Computed values

Within r²SCAN, the (0001) surface of Sc4Mo12N21 [P-62m] is found to have a work function of 7.1 eV.

Within r²SCAN, a (110) slab of As3Ti4 [I-43d] is found to have a work function of 3.2 eV.

Within r²SCAN, a (10-17) slab of Be3CoTi4 [R-3m] is found to have a work function of 3.9 eV.

Within r²SCAN, a (3-2-12) slab of BeRu7Ti6 [R-3] is found to have a work function of 4.5 eV.

Within r²SCAN, a (01-18) slab of N4TaZr3 [R-3m] is found to have a work function of 2.4 eV.

Within r²SCAN, a (203) slab of Hf2MgN3 [Pnma] is found to have a work function of 2.1 eV.

Within r²SCAN, a (10-10) slab of N2SiTi3 [P63/mmc] is found to have a work function of 3.4 eV.

Within r²SCAN, a (221) slab of B2 RhY is found to have a work function of 3.1 eV.

Within r²SCAN+rVV10, a (10-17) slab of AgCdPt2 [R-3m] is found to have a work function of 4.6 eV.

Within r²SCAN, the (112) surface of HfZrOs2Ir2Al2 [P-4m2] is found to have a work function of 4.5 eV.

A (10-10) slab of PtRu2Sn6 [P-3m1] was studied in r²SCAN, where its work function equals 4.4 eV.

Within r²SCAN, a (112) slab of C4ReSc3 [Immm] is found to have a work function of 3.6 eV.